Calculated properties

PbGeTe2 in R3m
functional: derived from perturbation theory for the dielectric response (r²SCAN)
refractive index for light polarised along the slowest principal axis: 5.59
average Born effective charge of Pb: 5.51 e

PbZrS₃ in No. 62
functional: derived from perturbation theory for the dielectric response (r²SCAN)
refractive index for light polarised along the slowest principal axis: 3.04
largest principal Born effective charge of Zr: 6.84 e